compound  system  functional  remark  mean Born charge of tin [e]  mean Born charge of hafnium [e]  mean Born charge of oxygen [e]
Sn:HfO2, tetragonal P42/nmc, 3.12% cation-site substitution with 3.12% O-site vacancies that are not charge-compensated  fully relaxed, single Hf31SnO62 SQS  r²SCAN+rVV10  the cell is held, and may deform if free  1.68  5.28  -2.67